Computed values

compound  symmetry  functional  result
YNiCu3  Cmcm  r2SCAN  plasma frequency 3.95 eV; rms Fermi velocity 3.98 ×10⁵ m/s; resistivity times mean free path 13.6 ×10⁻¹⁶ Ω m²; lowest plasma frequency 3.52 eV; highest plasma frequency 4.38 eV; resistivity times mean free path along best axis 11.8 ×10⁻¹⁶ Ω m²
La2Cu3Al5  Ibam  r2SCAN  electrons per atom (filled shells, Al 3p) 2.3; band centre from the Fermi level (filled shells, Al 3p) -2.65 eV
MgNiRh4Ga2  P4/mmm  r2SCAN  states at the Fermi level 0.27 per eV per atom
Ba3SrAg4  Pm  r2SCAN  volume 35.0 Å³/atom
AcH2F6  C2/m  r2SCAN  electron density of states mass 9.9 m_e; effective density of conduction states at 300 K 7.8e+20 per cm³; hole mass 3.0 m_e; hole density of states mass 2.5 m_e; effective density of valence states at 300 K 1e+20 per cm³; distance to the next valence band of its spin 0.19 eV
Ti3Pd2Al2  R-3m  r2SCAN  permittivity at 633 nm (ε1) 1.9; permittivity at 633 nm (ε2) 20
FrK2F3  P-3m1  r2SCAN  hole mass (in the ab plane) 22 m_e; hole mass (along c) 17 m_e
Gd3InO6  R-3  r2SCAN  distance to the next valence band of its spin 0.00 eV